Calculated properties

A Ga atom (bonded to 4 O at 1.82 to 1.86 Å) in amorphous InGaZnO4 (defect-free, quenched sample 4) was studied in LAK on r²SCAN geometries (remark: such values missed their lab check; a learned potential made the glass), where its quadrupole interaction constant C_Q of the ⁷¹Ga nucleus equals -11.7 MHz.